First-principles data

(0 0 1) fcc Rh surface, 20.9 Å film | MEAM (force field) | surface energy γ: 2.91 J/m^2
(11-20) MgZn3S2Se2 surface in P3m1, 4.0 Å film | DFT (r2SCAN) (remark: doubtful: it includes the strain energy of another functional's geometry) | surface energy γ: 0.36 J/m^2
(10-10) Zr3C2N surface in P-31m, 14.6 Å film | MACE-MPA-0 (machine-learned potential) | surface energy γ: 2.64 J/m^2
Ca2N (calcium nitride) in R-3m, (11-20)-oriented surface, 8.9 Å film | MACE-MPA-0 (machine-learned potential) | surface energy γ: 0.82 J/m^2
MnGe (manganese germanide) in P213, (0 0 1)-oriented surface, 4.7 Å film | MACE-MPA-0 (machine-learned potential) | surface energy γ: 1.12 J/m^2
wurtzite ZnTe in P63mc, (10-10) surface, 3.7 Å film | SevenNet-0+D3(BJ) (machine-learned potential) | surface energy γ: 0.33 J/m^2 [lab value: ZnTe (F-43m): surface energy 0.56 J/m² ((110) face, fracture energy, fracture experiments)]
(11-20) hexagonal GaP surface, 7.7 Å film | RPBE+D3 (remark: doubtful: it includes the strain energy of another functional's geometry) | surface energy γ: 0.84 J/m^2 [lab value: GaP (F-43m): surface energy 2 J/m² (single crystal, (111) face, indentation bend fracture)]
WGeSi in Cmcm, (001) surface, 11.6 Å film | r2SCAN+rVV10 (remark: doubtful: it includes the strain energy of another functional's geometry) | surface energy γ: 2.39 J/m^2
MnFe5 intermetallic in P2/m, (1 0 0)-oriented surface, 4.8 Å film | MEAM (force field) | surface energy γ: 2.29 J/m^2
(1 1 0) WMoGeSi3 surface in P4mm, 9.1 Å film | MACE-MPA-0 (machine-learned potential) | surface energy γ: 1.79 J/m^2
Re3N (rhenium nitride) in P-6m2, (11-20)-oriented surface, 5.6 Å film | PET-OMAD-S (machine-learned potential) | surface energy γ: 3.62 J/m^2
NiPt intermetallic in C2/m, (1 0 0)-oriented surface, 13.1 Å film | MEAM (force field) | surface energy γ: 1.70 J/m^2
Ga2InPAs2 in I-4m2, (100) surface, 8.1 Å film | PBE+D3(BJ) (remark: doubtful: it includes the strain energy of another functional's geometry) | surface energy γ: 0.81 J/m^2
TiO2 in P6222, (10-11) surface, 3.9 Å film | LAK (remark: doubtful: it includes the strain energy of another functional's geometry) | surface energy γ: 0.62 J/m^2 [lab value: TiO2 (rutile, P42/mnm): mean surface energy 2.2 J/m² (anhydrous surface)]
Ag2Cu2Al intermetallic in R3m, (11-20)-oriented surface, 5.6 Å film | MACE-MPA-0 (machine-learned potential) | surface energy γ: 0.92 J/m^2
W2MoSi6 (tungsten molybdenum silicide) in C222, (0 0 1)-oriented surface, 19.9 Å film | DFT-PBEsol (remark: doubtful: it includes the strain energy of another functional's geometry) | surface energy γ: 2.26 J/m^2
CoNi2Si6 (cobalt nickel silicide) in Immm, (0 0 1)-oriented surface, 11.3 Å film | DFT-PBEsol | surface energy γ: 1.57 J/m^2
Li3In intermetallic in I4/mmm, (1 0 0)-oriented surface, 6.3 Å film | DFT (r2SCAN) (remark: doubtful: it includes the strain energy of another functional's geometry) | surface energy γ: 0.61 J/m^2
SnGe4SeTe4 in R3m, (11-20) surface, 4.2 Å film | PET-OMAD-S (machine-learned potential) | surface energy γ: 0.27 J/m^2
(0 0 1) rock-salt CdO surface, 18.8 Å film | r2SCAN+rVV10 | surface energy γ: 0.98 J/m^2 [lab value: CdO (Fm-3m): mean surface energy 0.5 J/m² (rough surface enthalpy from heat of dissolution of powder, heat of solution calorimetry)]
(0 1 0) Be3ZnSTeSe2 surface in Cm, 11.4 Å film | DFT-PBEsol (remark: doubtful: it includes the strain energy of another functional's geometry) | surface energy γ: 0.73 J/m^2
(11-20) wurtzite CuCl surface in P63mc, 7.4 Å film | PET-OMat-S (machine-learned potential) | surface energy γ: 0.02 J/m^2
GaInN2 (gallium indium nitride) in R-3m, (11-20)-oriented surface, 9.5 Å film | PET-OMAD-S+D3(BJ) (machine-learned potential) | surface energy γ: 2.14 J/m^2
(1 0 0) CoNiGeSi surface in P21, 9.2 Å film | SevenNet-l3i5 (machine-learned potential) | surface energy γ: 1.03 J/m^2